First-principles data

Compound & Space group & Case & Functional & Result \\
\hline
α-CuAlBr4 & - & (101)-oriented surface, thickness t = 5.0 Å & r²SCAN & EA 2.76 eV \\
TiNbMn4 & P-3m1 & - & GGA-PBEsol & Debye temperature (elastic) 424.2 K \\